At the LAK on r2SCAN+rVV10 geometries level, 2H-WSe2 (P63/mmc) with Re on 3.12% of the W sites (5.0×10²⁰ cm⁻³) (bulk layered crystal, periodic array of neutral dopants, at the undoped r2SCAN+rVV10 lattice, site symmetry mm2, no spin-orbit coupling) (remark: not checked against measurements; another form is close in energy, and other methods may prefer it) shows a computed mean energy of the majority-spin in-gap impurity band above the valence band maximum of 0.74 eV, a computed onset of the in-gap majority-spin impurity band (VBM set to zero) of 0.68 eV, a computed in-gap IB maximum, E_max − Ev (majority spin) of 0.80 eV, an electron occupancy of the in-gap impurity band in the majority-spin channel of 100 %, a proportion of the impurity-induced majority-spin gap states residing on rhenium of 30 % and a combined contribution of the sites adjacent to the Re dopant to the spin-majority defect band in the gap of 14 %.